ωB97X-D3(BJ) predicts that the reactant complex of the gas-phase ligand exchange Zr(CH3)3Cl + Al(CH3)3 → Zr(CH3)4 + Al(CH3)2Cl (singlet) has a C–Al Mayer BO (additional inter-reactant bond) of 0.77 and a sum of Hirshfeld atomic charges Σq over the fragment from reactant 1 of -0.08 e.
RPBE on r²SCAN geometries predicts that dissolved Pd in hexagonal hafnium (Hf) (P63/mmc, #194) (remark: the same calculation in r2SCAN missed its lab check on differences between solutes) has an equilibrium activation enthalpy of vacancy-assisted diffusion, with its most stable site as the zero of energy of 2.81 eV.
HSE06 on r²SCAN+rVV10 geometries predicts that (Zn, Sn)-codoped w-AlN with Zn on 25% and Sn on 25% of cation sites (zero stress, one Al24Zn12Sn12N48 SQS supercell, best unconstrained minimum-energy path found for switching 48 f.u.) has a calculated band-gap energy (at the transition state) of 1.49 eV.
DFT-r2SCAN predicts that tetragonal indium (In) (I4/mmm, #139) (body-centred tetragonal structure, in shear on (011) along [100], other stresses relaxed) (remark: in r2SCAN the structure is unstable, or nearly so, even before it's strained; so low a stress is rough, and there may be a later peak) has a shear stress (true) at 1.4% applied shear strain of 0.09 GPa, a shear stress (true) at 3.5% applied shear strain of 0.20 GPa, a shear stress (true) at 5.2% applied shear strain of 0.27 GPa, a shear stress (true) at 6.1% applied shear strain of 0.28 GPa, a shear stress (true) at 7% applied shear strain of 0.29 GPa and a shear stress (true) at 7.4% applied shear strain of 0.29 GPa.
optB88-vdW//rev-vdW-DF2 gives the reaction AlH(CH3)2* → AlH(CH3)* + CH3* on Al/Ir-terminated IrAl(110) precovered with 2.9 PF3 per nm² (1.02 nm² cell) (remark: the same calculation in rev-vdW-DF2 missed its lab check on clean surfaces' barriers; the layer rearranges into a higher form than its reference, and a lower one may exist) an apparent activation energy relative to the gas-phase reactant of -2.17 eV.
HSE06 on r²SCAN geometries predicts that 3.0×10²¹ cm⁻³ Ti-doped SiC (polytype 4H, P63mc, C-site dopant fraction 6.25%) (neutral dopants periodically arranged on quasi-cubic sites (4 Si neighbors, Cs symmetry), undoped lattice constants from r2SCAN, SOC omitted) (remark: not checked against measurements; the structure may be peculiar to so small a cell; the conduction band edge is ill-defined) has a doping-induced shift of the fourth-lowest split conduction-band-edge level of 0.720 eV, a percentage spectral weight of the fourth-lowest split CBM level of 7 %, a shift on doping of the fifth-lowest level into which the conduction band edge splits of 0.806 eV and a spectral weight of the fifth-lowest level into which the conduction band edge splits of 8 %.
DFT-HSE06 gives Hf on La's site next to interstitial O in hexagonal La2O3 (P-3m1) (charge 0, spin 1/2, about Cs symmetry) (remark: this charge is never the stable one) a total net spin on hafnium atoms of 0.00 electrons, a total net spin on lanthanum atoms of -0.01 electrons and a total net spin on oxygen atoms of 1.01 electrons.
LAK on r²SCAN geometries gives a Zn atom (bonded to 4 O at 1.90 to 2.09 Å) (the higher in coupling of 2 such) in amorphous gallium zinc oxide with an atomic Ga:Zn ratio of 1:5 (pristine structure from quench run 5) (remark: such values missed their lab check; a learned potential made the glass) a C_Q (e²qQ/h) of ⁶⁷Zn of -18.3 MHz.
DFT-r2SCAN gives a Si dangling bond (backed by three Si, a centre of the Pb family) near the interface of interface between Si4O5N2 and Si(001) (0.9 Å into the Si from interface 1, total charge -1, reaction: Si-H → bare Si + H in a nearby bond) (remark: one path at one site in one model; an end point may not be fully relaxed; more than one step, with one saddle converged; the path dips below its end; the products have a lower arrangement; only H's modes are counted; the same calculation in HSE06 missed its lab check) a ZPE correction to Ea,fwd with ordinary hydrogen (protium) of -0.062 eV, a ΔE_ZPE‡ (forward, D) of -0.044 eV, a zero-point energy correction to the reverse barrier for hydrogen of -0.047 eV, a zero-point energy correction to the reverse barrier for deuterium of -0.033 eV, a ZPE correction to the reaction energy (H) of -0.015 eV and a ΔZPE of reaction for D of -0.011 eV.
r²SCAN on HSE06 geometries predicts that a complex of an indium dopant on a hafnium site and a copper interstitial defect (In_Hf–Cu_i) in monoclinic hafnia (P21/c, #14) (charge -1, spin 1/2, about C1 symmetry, nucleus: Hf with 7 O at 2.07 to 2.28 Å and 1 Cu at 2.69 Å, 2.69 Å from the atom with the most spin) (remark: hardly checked against measurements for such a metal; this charge is never the stable one; the orbital term is left out, and may be large; the isotropic part lacks core polarization) has a Hf-177 isotropic HFCC of -2.97 MHz and a ¹⁷⁷Hf anisotropic hyperfine parameter b (A∥ = a + 2b) of 3.03 MHz.
r²SCAN+rVV10 predicts that initially clean, unterminated 4H-SiC(11-20) after adsorbing 1.9 nm⁻² of Br (periodic surface cell, 1.07 nm² in area) (remark: from a provisional projection) has a mean ICOHP in the starting surface of the carbon–silicon back bonds that remain intact, surface C subsequently bonded to 1 added Br of -8.53 eV and an ICOHP_avg,after of retained C–Si back bonds for surface C coordinated by 1 added Br of -7.07 eV.
RPBE gives interstitial fluorine at the (11-21) twin boundary in TaN (WC structure type) (areal solute density 1/0.66 nm⁻²) (remark: not checked against measurements) a free-surface minus interface segregation energy per solute atom (Rice-Wang, negative = embrittling), with the most stable site on either fracture surface of -5.27 eV.